Computed values

Calculations on triclinic SrBi7V8O32 in P1 (no spin) with r²SCAN yield an E_form of -2.2 eV atom⁻¹.
With r²SCAN, we obtain for cubic Zr6Cu17Al7 in Fm-3m an E_form of -0.4 eV atom⁻¹.